Computed values

Ge5SiN8 in Pm, -1% uniaxial strain along [001] by DFT (PBE) -> unit-cell parameter a 8.042 Å, cell parameter along the b axis 3.082 Å, unit cell dimension c 7.969 Å, ρ_calc 4.863 g cm⁻³, average nearest-neighbor distance 1.817 Å, shortest Ge–neighbor distance in the first coordination shell 1.833 Å
ZrSiO4 in Cmmm by GW (G0W0 from PBE) -> theoretical VBM–CBM gap 3.21 eV; vs experiment: ZrSiO4 (body-centred tetragonal, I41/amd): band gap 6.5 eV (approximate)
HgMn2Pb in P4/mmm by DFT (r2SCAN) (remark: not the ground state) -> net magnetization 2.15 μ_B/atom
As3BIn2 in Imm2 by MACE-MPA-0 (machine-learned potential) -> volume 23.9 Å3/atom
Cd2KLaO4 in P4/mmm, ε_[100] = +0.5%, uniaxial by PBE+D3 -> electronic density of states near the Fermi level (within about 0.2 eV) 0.088 states/eV per atom
GeSSe in P3m1 by RPBE (remark: doubtful: it includes the strain energy of another functional's geometry) -> ΔH_f -0.01 eV per atom
C2SiZr in P6_3mc by MACE-MPA-0 (machine-learned potential) -> Voigt–Reuss–Hill shear modulus 34.42 GPa, aggregate Young's modulus Y (VRH) 95.76 GPa, elastic stiffness c11 202.8 GPa, elastic stiffness c12 119.8 GPa, elastic stiffness c13 113.5 GPa, elastic stiffness c33 221.1 GPa
Al3Ga3N4P2 in Cm by DFT (PBEsol) -> theoretical VBM–CBM gap 0.00 eV
Ba2CoSi2O7 in P-421m, spins alternating (100) planes by DFT (r2SCAN) -> maximum site-projected spin moment 2.652 μB
As2In3Sb in P1, biaxially strained by +2.25% in the (010) plane by DFT (r2SCAN) -> unit-cell parameter a 4.365 Å, cell parameter along the b axis 7.845 Å, unit cell dimension c 11.96 Å, ρ_calc 5.390 g cm⁻³, average nearest-neighbor distance 2.706 Å, shortest In–neighbor distance in the first coordination shell 2.676 Å
ordered Hf0.5Ti0.5N in Pmmn, at 3 GPa by DFT (PBE) -> volume 10.6 Å3/atom
HfO8Si2Ti in P2 by PBE0 -> theoretical minimum direct band gap 5.151 eV
MoNbSi6W in Fmm2 by DFT (PBEsol) -> unit-cell parameter a 4.551 Å, cell parameter along the b axis 7.931 Å, unit cell dimension c 13.65 Å, ρ_calc 7.295 g cm⁻³, average nearest-neighbor distance 2.614 Å, shortest Si–neighbor distance in the first coordination shell 2.605 Å
CuSScTe in Pmm2, ε_[001] = -2%, uniaxial by PET-OMat-S (machine-learned potential) -> volume 21.9 Å3/atom
Ga2InP2Sb in P3m1 by DFT (r2SCAN) -> Voigt–Reuss–Hill shear modulus 38.12 GPa, aggregate Young's modulus Y (VRH) 95.52 GPa, elastic stiffness c11 119.1 GPa, elastic stiffness c12 38.91 GPa, elastic stiffness c13 31.21 GPa, elastic stiffness c33 139.4 GPa
AlGa2O6Sc in R3 by hybrid DFT (HSE06) -> theoretical minimum direct band gap 5.952 eV
Ge4SnZr3 in P-43m by DFT (r2SCAN) -> ΔH_f 0.20 eV per atom
InGaAlSb3 in P3m1, +1.5% uniaxial strain along [1-100] by DFT (PBEsol) -> volume 31.0 Å3/atom
Al2GaInN4 in P3m1 by DFT-LDA -> ΔH_f -1.00 eV per atom
CdMg2O5Zn2 in R3m, +2.25% equibiaxial strain in (10-10), other strain components zero by DFT-LDA -> average electron effective mass 0.16 m_e
matlockite-type BaFI in P4/nmm by DFT (PBEsol) -> average electron effective mass 0.46 m_e
AlInN6Sc4 in C2/m, ε_[001] = -2%, uniaxial by DFT (PBE) -> strain-induced change in total energy 5.149 meV/atom, uniaxial normal stress (compression negative) -7.414 GPa
Ag5O6Pb2 in P-31m, ε_[0001] = -2.4%, uniaxial by vdW-DF-C09 -> electronic density of states near the Fermi level (within about 0.4 eV) 0.123 states/eV per atom, strain-induced change in total energy 3.257 meV/atom, uniaxial normal stress (compression negative) -2.737 GPa
InTe in C2/m by PBE+D3(BJ) -> ρ_calc 6.656 g cm⁻³, average nearest-neighbor distance 2.868 Å, unit-cell parameter a 12.33 Å, cell parameter along the b axis 4.441 Å, unit cell dimension c 4.705 Å, cell angle beta (conventional cell) 110.1 degrees; vs experiment: InTe (I4/mcm): density 6.29 g/cm³ (298 K)
AgMo2Pt in Pmm2, ε_[010] = -1.2%, uniaxial by vdW-DF-cx -> electronic density of states near the Fermi level (within about 0.2 eV) 0.557 states/eV per atom
NaYSe2 in R-3m, on the lattice of NaYS2 by PBE0@PBE -> theoretical VBM–CBM gap 3.17 eV
Al3GaIn2P6 in Cm by MACE-MPA-0 (machine-learned potential) -> Voigt–Reuss–Hill shear modulus 38.95 GPa, aggregate Young's modulus Y (VRH) 101.3 GPa
Cu8O3S in P-42m, +2% uniaxial strain along [110] by DFT (PBEsol) -> volume 14.0 Å3/atom
LaLuO8Ta2 in C2, biaxially strained by -3.6% in the (100) plane by DFT (PBEsol) -> unit-cell parameter a 6.999 Å, cell parameter along the b axis 10.67 Å, unit cell dimension c 4.893 Å, ρ_calc 9.203 g cm⁻³, average nearest-neighbor distance 1.966 Å, shortest O–neighbor distance in the first coordination shell 1.861 Å
NbPbS2 in P6_3/mmc by DFT-LDA -> Voigt–Reuss–Hill shear modulus 29.64 GPa, aggregate Young's modulus Y (VRH) 79.79 GPa, elastic stiffness c11 168.5 GPa, elastic stiffness c12 53.22 GPa, elastic stiffness c13 29.61 GPa, elastic stiffness c33 216.4 GPa
N2ScY in P3m1, at 3 GPa by GW (G0W0 from PBEsol) -> theoretical VBM–CBM gap 2.30 eV
O5SbTa in I4mm by DFT (PBE) -> ΔH_f -1.88 eV per atom